- aluminum niobium oxide (AlNbO4) (space group P2/c, #13): hybrid DFT (HSE06) calculated band-gap energy 4.75 eV
- Rh4AuMg3 intermetallic (space group P4/mmm, #123): BEEF-vdW heat of formation -0.31 eV/atom
- barium yttrium iron oxide (Ba2YFe3O8) (space group P4/mmm, #123), -1.5% (100) biaxial strain: DFT (r2SCAN) magnetization M 1.03 Bohr magnetons per atom
- MnCo2PtNi4 intermetallic (space group P4/mmm, #123): DFT-PBEsol (remark: without LO-TO splitting) ω_max(Γ) 274 cm^-1
- C3H9IPb (space group P2_1/m, #11): HSE12 calculated band-gap energy 4.22 eV
- K2TeI2Br2 (space group Amm2, #38): DFT-PBEsol effective mass of electrons 0.43 mₑ
- titanium boride (TiB2) (space group P6/mmm, #191), constrained to the InB2 lattice: MGGAC reflectance at 589 nm 51.39 %, real refractive index (589 nm) 2.854, optical constant k at λ = 589 nm 2.938, real refractive index (193 nm) 1.499, optical constant k at λ = 193 nm 2.298
- hafnium cobalt telluride (Hf6CoTe2) (space group P-62m, #189): hybrid DFT (HSE06) calculated band-gap energy 0.00 eV
- YAgCuSn (space group F-43m): hybrid DFT (HSE06) average DOS within approximately ±0.2 eV of the Fermi level 0.244 states/eV per atom
- HgZn4S3Se2 (space group Imm2), +1.2% biaxial strain in the (100) plane: hybrid DFT (HSE06) unit-cell parameter a 3.937 Å, unit-cell parameter b 4.021 Å, lattice parameter c 28.65 Å, calculated density 5.245 g cm⁻³, ⟨dNN⟩ 2.423 Å, shortest center-to-vertex distance in the Zn coordination polyhedron 2.371 Å
- Na9PTe3 (space group Pm-3m, #221): DFT (r2SCAN) volume per atom 28.7 Å3/atom
- Hf2N2Se (space group P6_3/mmc, #194), +1.6% (0001) biaxial strain, out-of-plane dimension fixed: DFT (r2SCAN) effective mass of electrons 0.44 mₑ
- indium chromium gallium fluoride (InCrGaF6) (space group C2, #5): hybrid DFT (HSE06) Hill shear modulus 11.35 GPa, E_Hill 30.04 GPa, maximum local spin moment 3.361 μB, Poisson's ratio (Hill) 0.324, vL (polycrystal) 3.404 km s⁻¹, polycrystalline transverse sound velocity 1.739 km s⁻¹
- Al3B4N7 (space group R3m, #160), +1% [11-20] uniaxial strain, lateral dimensions fixed: PET-MAD-S 1.6 (machine-learned potential) strain energy Es 1.230 meV atom⁻¹, uniaxial stress (tension positive) 4.878 GPa
- SnO (space group Pmn21): RPA@r²SCAN (remark: doubtful: it includes the strain energy of another functional's geometry) heat of formation -1.30 eV/atom [measured: SnO (tetragonal, P4/nmm): formation enthalpy = -286 kJ/mol]
- As2SbTe3 (space group P-3m1, #164): MS0 (remark: doubtful: it includes the strain energy of another functional's geometry) heat of formation 0.01 eV/atom
- GaBN2 (space group Pmma): rev-vdW-DF2 (remark: doubtful) hole effective mass (harmonic mean over directions) 0.789 mₑ
- zirconium titanium selenide (ZrTi4Se10) (space group P-3m1, #164): r²SCAN+D3(BJ) heat of formation -1.34 eV/atom
- Bi (space group Pnma), started as P21/m: DFT (r2SCAN) (remark: doubtful: the k-mesh, or the interpolation on it, may be too coarse) average DOS within approximately ±0.2 eV of the Fermi level 0.426 states/eV per atom, average vF 6.241 10⁵ m/s
- ErOF (space group R-3m): DD-r²SCANH maximum local spin moment 2.979 μB
- V3Fe2Pt intermetallic (space group P3m1, #156): MACE-MPA-0 (machine-learned potential) (remark: without LO-TO splitting) ω_max(Γ) 215 cm^-1
- PtTaNbTe6 (space group Cm), -3% biaxial strain in the (001) plane: r²SCAN+rVV10 longest center-to-vertex distance in the Te coordination polyhedron 2.961 Å, strain along the (001) plane normal 1.282 %
- TiNbMn4 intermetallic (space group P-3m1, #164): MVS average DOS within approximately ±0.4 eV of the Fermi level 1.316 states/eV per atom
- calcium silver zinc silicide (CaAgZnSi2) (space group F222, #22), F222 atomic arrangement: r²SCAN+SOC average DOS within approximately ±0.4 eV of the Fermi level 0.196 states/eV per atom, energy per atom referenced to the I-4m2 atomic arrangement -1.981 meV atom⁻¹
- Cu2Co3In3 intermetallic (space group P-62m, #189): DFT-PBEsol heat of formation 0.29 eV/atom
- Na5H4F (space group R-3m), -1% biaxial strain in the (0001) plane: hybrid DFT (HSE06) volume per atom 13.3 Å3/atom
- potassium aluminum indium antimonide (K2AlInSb2) (space group Cm, #8): DFT (r2SCAN) θD^el 165.2 K
- Cu5PdNi2 (space group I4/mmm): DFT (r2SCAN) C33 220.5 GPa, C44 100.9 GPa, Poisson's ratio (Hill) 0.345, vL (polycrystal) 5.232 km s⁻¹, polycrystalline transverse sound velocity 2.545 km s⁻¹, θD^el 375.8 K
- Co6NiTa2V2 intermetallic (space group P3m1, #156), -4.5% (0001) biaxial strain: MACE-MPA-0 (machine-learned potential) strain energy Es 71.93 meV atom⁻¹, average in-plane stress (tensile positive) -19.87 GPa
- NbZrCN (space group Pmma, #51), -0.5% (001) biaxial strain: hybrid DFT (HSE06) average DOS within approximately ±0.2 eV of the Fermi level 0.154 states/eV per atom
- S (space group C2/m, #12), pressure: 4 GPa: Hartree-Fock calculated direct band gap 5.948 eV
- magnesium tin oxide (MgSn3O4) (space group P4mm, #99): hybrid DFT (HSE06) calculated band-gap energy 0.87 eV